First-principles data

* Rb$_3$(NO$_2$)Br$_2$ (space group P1), gap: HSE06, wavelength: 589, thickness: 500: r²SCAN+rVV10 with independent particles and HSE06's gap linear absorption coefficient at a wavelength of 589 nm 0.00 per μm, maximum theoretical power conversion efficiency (PCE) of a solar absorber layer 500 nm thick 0.0 %, high-frequency dielectric constant ε$_∞$ in the independent-particle approximation 2.39, reciprocal dispersive power 46.1
* Cd$_6$Ga$_7$Nb$_3$O$_{24}$ (space group R$\bar{3}$c): r²SCAN with independent particles and HSE06's gap linear absorption coefficient at a wavelength of 589 nm 0.00 per μm